Q: What does PET-OMAD-S (machine-learned potential) give for the tungsten vanadium nitride WVN₂ (Pmm2)?
A: The bulk modulus B_0 is 337 GPa.

Q: What does PBEsol give for Pb4Sb2O (I4/mmm)?
A: The ΔH_f is -0.2 eV atom⁻¹.

Task: estimate the PET-OMat-S (machine-learned potential) result for SnSi3 (P3m1) (remark: without LO-TO splitting).
Answer: top zone-centre optical mode 444 cm⁻¹

Task: estimate the PBEsol result for BeCdSi2P4 (I-4) (at 8 GPa).
Answer: volume 17 Å3/atom

Task: estimate the rev-vdW-DF2 result for 1T-PtSSe (P3m1 atomic arrangement with 100% mixed pairs).
Answer: mean density of states in a window of roughly ±0.4 eV centred on E_F 0.161 states/eV per atom and total energy with respect to the P3m1 configuration with 60% unlike-atom pairs -3.005 meV atom⁻¹

Task: estimate the MACE-MPA-0 (machine-learned potential) result for an atomically thin sheet of InSbSeTe₂ (in the BiSbSeTe₂ lattice).
Answer: lowest zone-center optical phonon frequency (negative if imaginary) -28.93 cm⁻¹

Task: estimate the PBEsol result for ordered Sr₀.₅Ca₀.₅F₂ (P4/mmm).
Answer: cell length a 3.950 Å, cell parameter along the c axis 5.624 Å, theoretical density 3.855 g cm⁻³ and mean nearest-neighbor separation 2.399 Å

Task: estimate the PBE result for Sr2PbO4-type SnCd₂O₄.
Answer: energy relative to the Imma phase 2.31 meV atom⁻¹

Q: What does PET-OMAD-S (machine-learned potential) give for the niobium carbide NbC (F4̄3m)?
A: The energy relative to the rock-salt phase is 663.1 meV atom⁻¹.

Task: estimate the SCAN result for the zirconium selenide ZrSe₂ (Fm3̄m) (remark: doubtful: it includes the strain energy of another functional's geometry).
Answer: ΔH_f -1.2 eV atom⁻¹

Task: estimate the MACE-MPA-0 (machine-learned potential) result for α-Pt₂Si (+3.6% biaxial strain in (110), no Poisson relaxation) (remark: doubtful).
Answer: strain energy per atom 45.47 meV atom⁻¹ and mean biaxial stress (tension positive) 11.82 GPa

Task: estimate the PET-OMat-S (machine-learned potential) result for intermetallic Li₃Hg (Fm3̄m).
Answer: bulk modulus B_0 25 GPa

Task: estimate the PBE result for Hf2GeSiO8 (I-4).
Answer: theoretical E_gap 4.6 eV

Task: estimate the PBEsol result for the hafnium ruthenium tungsten nitride HfRuWN₃ (I4mm).
Answer: theoretical density 13.03 g cm⁻³, mean nearest-neighbor separation 2.027 Å, cell length a 3.131 Å, cell parameter along the c axis 13.13 Å and mean distance between the W site and its first-shell neighbors 1.917 Å

Q: What does LDA give for HfWN (Cm)?
A: The ΔH_f is -1.1 eV atom⁻¹.

Q: What does r²SCAN give for the scandium indium nitride Sc₄In₃N₇ (C2/m)?
A: The volume is 12 Å3/atom.

Q: What does PBE give for ordered Na₀.₅Li₀.₅O₄Cl (Amm2) (+2.4% biaxial strain in (100), no Poisson relaxation)?
A: The strain energy per atom is 0.305 meV atom⁻¹ and the mean biaxial stress (tension positive) is 0.624 GPa.

Q: What does PET-OMat-S+D3(BJ) (machine-learned potential) give for ordered GaTe₀.₅Se₀.₅ (R3m)?
A: The bulk modulus B_0 is 29 GPa.

Q: What does PBE give for TiZr₂SiO₈ (Cmmm) (remark: doubtful)?
A: The conduction-band effective mass is 1.60 mₑ.

Task: estimate the HSE06@PBE result for GeF2 (P42/mnm).
Answer: theoretical minimum direct energy gap 4.210 eV

Q: What does PET-OMat-S (machine-learned potential) give for beta1-Ni₃Si ((001) in-plane biaxial strain of +2%) (remark: without LO-TO splitting)?
A: The top zone-centre optical mode is 314 cm⁻¹.

When CrYO3 (Pnma) is measured, the ordered moment is 3 μB (orthorhombic perovskite, for Cr, neutron diffraction).
Task: estimate the r²SCAN result for perovskite CrYO₃.
Answer: largest on-site spin moment 2.790 Bohr magnetons

Task: estimate the PBEsol result for ordered HgMn₂Se₂.₅Te₀.₅ (P3m1).
Answer: ΔH_f -0.2 eV atom⁻¹

Task: estimate the PBEsol result for andalusite (Al₂SiO₅) (uniaxial [001] strain of +4.5%).
Answer: conduction-band effective mass 0.43 mₑ